Simulation summary

With DFT (PBEsol), we obtain for a neutral Al-on-Mo antisite in Ti4MoAl3 [P4/mmm] (32-atom cell, from the pure elements) a formation energy of 0.12 eV.